Computed values

Q: What does r2SCAN give for a free-standing 1.27 nm diameter [100] nanowire of Al (Fm-3m) (32 atoms per repeat) (remark: not checked against measurements)?
A: The energy ΔE above the bulk crystalline phase (T = 0 K) is 0.377 eV atom⁻¹ and the excess energy per unit nominal surface area at 0 K is 1.21 J m-2.

Q: What does harmonic transition-state theory on RPBE//rev-vdW-DF2 give for Zn(C2H5)F(ads) → Zn(C2H5)(ads) + F(ads) on the Ir(111) surface (remark: no saddle was found on the path)?
A: The log10 of the forward rate constant in s⁻¹ at 200 °C is 12.5, the log10 of the forward rate constant in s⁻¹ at 300 °C is 12.7, the log10 of the forward rate constant in s⁻¹ at 400 °C is 12.9 and the log10 of the reactive sticking probability at 300 °C is -0.3.

Task: estimate the r2SCAN+rVV10 result for a Co atom (in C7H5CoO2; bonded to 7 C) of reacted CoCp(CO)2 (inserted into a surface Si-Si bond) on F-terminated Si(100)-(2×1) (one F per dimer atom) (adsorption density 0.85 nm⁻²) (remark: other products may be lower).
Answer: shortest Co–C bond length 1.74 Å, maximum bond distance r_max(Co–C) 2.09 Å and height z (z = 0 at the top heavy atom of the adsorbate-free surface) 1.5 Å

Q: What does B2GP-PLYP-D3(BJ)//ωB97X-D3(BJ) give for gaseous WOI (name: iodooxotungsten) (remark: not checked against measurements; probably a little low, as the bonds to iodine come out too short)?
A: The EA (vertical) is 1.76 eV.

Q: What does r2SCAN give for O-vacancy-assisted migration of O-site C in beta-gallium(III) oxide (path: the lowest for long-range travel along one line, charge 0) (remark: a rival form or path lies close; not checked against measurements)?
A: The lowest eigenvalue of the saddle-point elastic dipole tensor relative to the orientation-averaged ground state (positive for lattice expansion) is -26.6 eV, the ΔP2 (ΔP1 ≤ ΔP2 ≤ ΔP3), principal values of the saddle-point elastic dipole minus the orientation-averaged ground-state dipole, positive = expansive is -4.1 eV and the largest principal value of the saddle-point elastic dipole tensor relative to the orientationally averaged ground-state dipole tensor (positive for lattice expansion) is 9.9 eV.

Q: What does r2SCAN+rVV10//rev-vdW-DF2 give for the dissociation step OH(a) → H(a) + O(a) on the C49-TiSi2(021) slab terminated by Si (bulk cell a < c < b) (remark: not checked against measurements)?
A: The reaction energy E_rxn, non-interacting separate adsorbates is -0.33 eV.

Q: What does r2SCAN+rVV10 give for single Pb adatom on freestanding single-layer h-BN with an N-centred tetravacancy (central N and its three neighbours removed) (remark: not checked against measurements; leaving the opening costs more)?
A: The cross-layer diffusion barrier starting at the landing site is 0.07 eV.

Task: estimate the PBE0-D3(BJ)//ωB97X-D3(BJ) result for gaseous OsMe (name: methylosmium) (remark: not checked against measurements).
Answer: vertical ionization energy 7.64 eV, AIE 7.68 eV and EA (vertical) 1.03 eV

Q: What does TASK on r2SCAN+rVV10 geometries give for a shorted capacitor of polar (Pca21) Hf0.5Zr0.5O2 (111) between Ru(0001) electrodes (6 cation planes thick, ordered alloy, hcp Ru strained to fit the film, abrupt single-domain model, polarization counted from cubic fluorite, with 1/2 O removed and 1/2 N added for each outermost cation at its top interface, polarized away from the top interface) (remark: not checked against measurements)?
A: The out-of-plane electric field Ez inside the film (negative if antiparallel to P) is 2.8 MV/cm.

Q: What does detailed balance with unit sticking on r2SCAN+rVV10//rev-vdW-DF2 give for atomic I adsorbed on Ni-terminated δ-Ni2Si(100) (axes b < a < c) (remark: the same calculation in rev-vdW-DF2 missed its lab check on binding energies)?
A: The common logarithm of the desorption rate coefficient k_des in s⁻¹ at 200 °C is -19.9, the common logarithm of the desorption rate coefficient k_des in s⁻¹ at 300 °C is -14.0 and the common logarithm of the desorption rate coefficient k_des in s⁻¹ at 400 °C is -9.8.

Task: estimate the PBEsol + spin-orbit coupling + Boltzmann transport result for clean Si-terminated WSi2(001) surface (C11b) (surface termination: first layer 1.32 Å above second layer ((Si)), primitive in-plane cell) (remark: the same calculation in r2SCAN missed its lab check on pure metals).
Answer: diffuse scattering fraction 1 - p (0 for specular scattering) 0.031, resistivity size-effect coefficient per surface, Δρ × t, thick-film limit 1.73 μΩ cm nm, non-specularity 1 − p of electron scattering, unrelaxed geometry (0 if specular) 0.023 and excess resistivity × film thickness per surface, thick-film limit, assuming completely diffuse surface scattering 55.48 μΩ cm nm

Q: What does HSE06 on r2SCAN geometries give for an O atom (bonded to 2 In and 2 Zn; 2.85 Å from the defect) at interstitial H (charge -1; as H on metal; nearest metals In at 2.1 Å, In at 2.2 Å, In at 2.2 Å, In at 2.9 Å and Zn at 2.9 Å) in amorphous phase of In-Ga-Zn-O with 5:1:6 cation stoichiometry (remark: such values missed their lab check; a learned potential made the glass; usually not the lowest form at this charge)?
A: The NQCC C_Q for ¹⁷O is 1.73 MHz.

Q: What does transition-state theory on r2SCAN+rVV10 (no better than guessing on published processes) give for the initial uptake of MoO2Cl2 after the inhibitor pyridine (100 Pa; a full layer wherever it stays) on clean Mo(110) versus NH2-terminated AlN(0001) with one quarter of the top Al atoms carrying NH3 instead (precursor pressure of 10 Pa) (remark: this method missed its lab check on sticking probabilities; first steps on ideal surfaces, not a film's selectivity; the limits are for a further step that takes 1 s or no time; this approach missed its lab check on selectivity; uptake on AlN is rough; uptake on Mo(110) is rough)?
A: The lower limit of log10 of the uptake-rate ratio Mo(110)/AlN at 250 °C is 2.1, the lower limit of log10 of the uptake-rate ratio Mo(110)/AlN at 400 °C is 2.9, the lower limit of log10 of the uptake-rate ratio Mo(110)/AlN at 550 °C is 3.1, the upper end of the range of log10(rate on Mo(110) / rate on AlN) for uptake at 250 °C is 5.4, the upper end of the range of log10(rate on Mo(110) / rate on AlN) for uptake at 400 °C is 5.4 and the upper end of the range of log10(rate on Mo(110) / rate on AlN) for uptake at 550 °C is 5.1.

Q: What does r2SCAN+rVV10 give for GeH4(ads) on surface-fluorinated monoclinic-phase HfO2(-111) with 18.3 F per 100 Å² (adsorbed as the whole molecule, 0.76 per square nanometre) (remark: the surface is metastable, as it has a lower form)?
A: The shortest H_ads–Hf_surf bond distance is 2.38 Å and the largest Ge-H bond length change, adsorbed minus free molecule is 0.026 Å.

Q: What does LAK on r2SCAN geometries give for an O atom (bonded to 1 In, 1 Ga and 2 Zn; 2.56 Å from the defect) at an O vacancy holding one H (charge -1; as H on metal; the missing O was bonded to 2 In and 2 Zn; nearest metals In at 1.7 Å, Zn at 1.9 Å, Zn at 2.0 Å, Zn at 2.6 Å and Zn at 3.3 Å) in amorphous phase of In-Ga-Zn-O with 1:1:2 cation stoichiometry (remark: such values missed their lab check; a learned potential made the glass; it may ionize in a larger cell; metals trap two of the electrons, and in HSE06 such forms are almost never as stable as charge +1; includes a lasting rearrangement of the glass)?
A: The NQCC C_Q for ¹⁷O is 2.07 MHz.

Q: What does rev-vdW-DF2//r2SCAN+rVV10 give for an inhibitor layer of ethanol (bound by EtOH + OH* → C2H5O* + H2O) on a-Ta2O5 (4.7 OH/nm²) (slab cell with a surface area of 1.27 nm²) (remark: r2SCAN+rVV10 missed its lab check on layers' densities and losses; one patch of a glass that a learned potential made; the slab has a lower form)?
A: The saturation coverage, until sites run out or further molecules gain over 0.7 eV less than the first is 4.7 molecules per nm².

Task: estimate the HSE06 on r2SCAN geometries result for an In atom (neighbours O at 2.05, 2.08, 2.12, 2.13 and 2.45 Å; nearest metal Ga at 3.03 Å; 4.11 Å from the defect) at an O vacancy (charge +1; the missing O was bonded to 1 In and 3 Zn; nearest metals Zn at 2.0 Å, In at 2.1 Å, Zn at 2.2 Å, Zn at 2.5 Å and Zn at 3.4 Å) in amorphous InGaZnO4 (a-InGaZnO4) (remark: a learned potential made the glass; it may ionize in a larger cell; this form is never the stable one in HSE06).
Answer: s-orbital spin population in the atom's PAW sphere 0.004 electrons, p contribution to the atom's net spin in its projector augmented-wave (PAW) sphere 0.001 electrons and d component of the site-projected spin magnetisation (PAW sphere) 0.000 electrons

Task: estimate the HSE06 result for tetragonal (P42/nmc) HfO2 doped with Sc on 6.25% of the cation sites, with compensating vacancies on 1.56% and uncompensated vacancies on 3.12% of the O sites (no applied stress, one SQS realization with cell contents Hf30Sc2O61) (remark: the same calculation in r2SCAN+rVV10 missed its lab check; the tetragonal cell is distorted, and is tetragonal only on average).
Answer: ⟨ε^S⟩, static relative permittivity 25.4, lowest principal static dielectric constant at constant strain 19.7, intermediate principal component of the static permittivity tensor (clamped) 26.2 and highest principal static relative permittivity at constant strain 30.3

Task: estimate the r2SCAN+rVV10//rev-vdW-DF2 result for the reaction Ru(cyclo[CCHCHCHCH])(Cp)* → Ru(Cp)* + cyclo[CCHCHCHCH]* on Al-terminated RuAl(100) (remark: the same calculation in rev-vdW-DF2 missed its lab check).
Answer: transition-state energy relative to the adsorbed reactant 0.73 eV

Task: estimate the HSE06 result for a Sn_{Zr} center in baddeleyite (zirconium dioxide) (charge +1, spin 1/2, about C1 symmetry, nucleus: O with 1 Sn at 2.03 Å and 2 Zr at 2.06 to 2.17 Å, 2.75 Å from the atom with the most spin).
Answer: ¹⁷O hyperfine coupling (Axx + Ayy + Azz)/3 -2.31 MHz, oxygen-17 anisotropic hyperfine constant b, defined by A∥ = a + 2b -3.66 MHz, oxygen-17 quadrupole coupling constant (QCC) -3.22 MHz, nuclear quadrupole coupling asymmetry η 0.23, N↑ − N↓ in the atom's Voronoi cell 0.017 electrons and l = 1 component of the spin population in the atom's PAW sphere 0.016 electrons

Task: estimate the r2SCAN result for one impact of a neutral 50 eV Ar atom on clean Cu(111) (incidence: normal, aim offset: 0.1 Å from the highest Cu, impact parameters: 0.10 Å (Cu, top) and 1.36 Å (Cu, 2.1 Å below top), slab: 0 K) (remark: not checked against measurements; a longer run might end differently; one trajectory, not a mean; too near zero to tell its sign).
Answer: energy of the relaxed post-impact slab and all outgoing species at rest, relative to the initial slab plus the isolated projectile 0.05 eV

Q: What does ωB97M-V//ωB97X-D3(BJ) give for gaseous Ga(O)H (name: hydridooxogallium)?
A: The energy change on structural relaxation of the cation after vertical ionization is -0.22 eV.

Q: What does rev-vdW-DF2//r2SCAN+rVV10 give for the reaction O-H* + Ru(PhEt)(Et-chd) → O-Ru(Et-chd)(PhEt·H)* (Ru(PhEt)(Et-chd) = (1-ethyl-1,4-cyclohexadiene)(ethylbenzene)ruthenium) on amorphous TiO2 with 4.1 OH per nm² (1.46 nm² cell) (remark: r2SCAN+rVV10 missed its lab check on barriers; a higher saddle may lie on the way; a lower path may exist; one patch of a glass that a learned potential made; the saddle covers only part of the step)?
A: The transition-state energy relative to the separated reactants is -0.01 eV.

Q: What does LAK on r2SCAN geometries give for an In atom (with a share of the trapped electrons; neighbours O at 2.12, 2.16, 2.18 and 2.46 Å; nearest metal Ga at 2.67 Å; 1.44 Å from the defect) at an O vacancy (charge 0; the missing O was bonded to 1 In, 2 Ga and 1 Zn; nearest metals In at 1.4 Å, Ga at 1.8 Å, Zn at 2.5 Å, Ga at 2.5 Å and Ga at 3.5 Å) in amorphous In-Ga-Zn oxide (In:Ga:Zn = 1:2:1) (remark: such values missed their lab check, which had only other elements; a learned potential made the glass)?
A: The C_Q (e²qQ/h) of ¹¹⁵In is 304 MHz and the asymmetry parameter of the nuclear quadrupole interaction is 0.74.

Q: What does rev-vdW-DF2 give for the reaction CHNH* → HCN* + H* on Co/Si-terminated CoSi2(110)?
A: The d(N–H) at the transition state for the bond being cleaved is 1.48 Å, the absolute value of the transition-state imaginary frequency, frozen slab is 1090 1/cm, the transition-state net Bader charge of the adsorbate is -1.33 e and the zero-point energy correction to the forward activation energy is -0.23 eV.

Q: What does scalar-relativistic r2SCAN give for an isolated pair of neutral S and Ge atoms (lowest electronic state found, positive if the Ge end is positive)?
A: The μ at 0.2 Å separation is -0.03 D, the μ at 0.25 Å separation is -0.69 D, the μ at 0.3 Å separation is -6.05 D, the μ at 0.35 Å separation is -3.28 D, the μ at 0.4 Å separation is -2.33 D and the μ at 0.45 Å separation is -2.92 D.

Task: estimate the HSE06 result for a Zn_{i} center in wurtzite zinc(II) oxide (P6_3mc, #186) (lowest-energy structure taken separately for each charge) (remark: not checked against measurements).
Answer: formation energy relative to the unstrained crystal at -1.5% hydrostatic volume strain, charge +2, Fermi energy at the valence band edge 187 meV, formation energy relative to the unstrained crystal at +1.5% hydrostatic volume strain, charge +2, Fermi energy at the valence band edge -185 meV, change in defect formation energy at -2% biaxial strain in the (001) plane for charge state +2, with the Fermi level at the VBM 384 meV, change in defect formation energy at +2% biaxial strain in the (001) plane for charge state +2, with the Fermi level at the VBM -384 meV, ΔE^f (q = +2, EF = Ev, σ ∥ [100], ε = -1%) 86 meV and ΔE^f (q = +2, EF = Ev, σ ∥ [100], ε = +1%) -24 meV

Q: What does ωB97M-V without VV10//ωB97X-D3(BJ) give for gaseous In(MeCp) (name: (methylcyclopentadienyl)indium) (remark: not checked against measurements)?
A: The mean static electronic polarisability is 16.5 Å^3.

Q: What does LDA give for Ce-alloyed polar Pca2₁ ZrO2 with Ce on 6.25% of cation sites (ε = 0% (biaxial), (111) film, Zr30Ce2O64 SQS supercell, uniform P reversal, oxygen moving across the cation planes via a Pbcm structure) (remark: the same calculation in r2SCAN+rVV10 missed its lab check; real films switch at far lower fields)?
A: The Ec (intrinsic, max. path slope, forward) is 14.6 MV/cm and the Ec (intrinsic, max. path slope, backward) is 14.7 MV/cm.

Task: estimate the PBEsol ΔSCF on r2SCAN+rVV10 geometries result for a surface Al atom (bonded to 3 O, and to N of the adsorbate; 0.3 Å above the adsorbate-free surface's top heavy atom; one of 3 alike) beside intact adsorbed Zr(NEtMe)4 on bare, unpassivated (0001) surface of the α polymorph of Al2O3 (adsorption density 0.73 nm⁻²) (remark: its lab check passed, but had no case like this).
Answer: Al 2p3/2 binding energy shift relative to the substrate peak -0.59 eV

Task: estimate the transition-state theory on optB88-vdW//r2SCAN+rVV10 result for the reaction HfCp(NMe2)3 → Hf(C5H5)(NMe2)2* + NMe2* (HfCp(NMe2)3 = (cyclopentadienyl)tris(dimethylamido)hafnium) at a full inhibitor layer of (dimethylamino)trimethylsilane (bound by SiMe3(NMe2) → SiC5H14N* + ½ H2; 1.9 per nm²) on bare Ru(0001) (1.57 nm² cell, gas at 10 Pa) (remark: not checked against measurements; from a constrained structure, not a true saddle; the inhibitors move aside, over an unknown barrier; the product can fall back, so it assumes a further step that takes 1 s; with estimated vibrations).
Answer: log10(r_net / s⁻¹) per site at 150 °C, competing reactions neglected -27.1, log10(r_net / s⁻¹) per site at 250 °C, competing reactions neglected -25.9 and log10(r_net / s⁻¹) per site at 350 °C, competing reactions neglected -25.0

Task: estimate the r2SCAN-D4//ωB97X-D3(BJ) result for the gas-phase dissociative ionization e⁻ + SnCl4(NHMe2) → SnCl4⁺ + HNMe2 + 2 e⁻ (remark: not checked against measurements).
Answer: thermochemical threshold Eth(0 K) 11.87 eV